DFT results

- WMoS4 in Pmma: PET-OMAD-S (machine-learned potential) (remark: doubtful: it includes the strain energy of another functional's geometry) ΔE relative to the P-6m2 ordered structure (0% unlike pairs) -3.484 meV atom⁻¹
- AuAgCs2S2 in Ama2, no. 40: MS1 (remark: doubtful: it includes the strain energy of another functional's geometry) ΔE relative to the P-6m2 ordered structure (0% unlike pairs) 4.438 meV atom⁻¹
- MoWSe4 in Pm, no. 6: SevenNet-0+D3(BJ) (machine-learned potential) ΔE relative to the P-6m2 ordered structure (0% unlike pairs) 2.263 meV atom⁻¹
- Zn2Cs2SbP in Pmmn, no. 59: HSE (remark: doubtful: it includes the strain energy of another functional's geometry) ΔE relative to the P-6m2 ordered structure (0% unlike pairs) -38.41 meV atom⁻¹
- BiCu2Ba2As in P-6m2, no. 187, P-6m2 configuration, 50% heteroatomic pairs: PET-MAD-S 1.6 (machine-learned potential) ΔE relative to the P-6m2 ordered structure (0% unlike pairs) -11.47 meV atom⁻¹